Computed values

compound, space group, case, functional, defect formation energy [eV]
TiIrCo2, No. 123, "neutral antisite cobalt on the iridium sublattice, 32 atoms per supercell, pure elements as reference", DFT-PBEsol, 0.81
Pb5CdSe3Te3, No. 1, "neutral lead vacancy (next to 5 Se and 1 Te), 24 atoms per supercell, pure elements as reference", PET-OMat-S (machine-learned potential), 1.75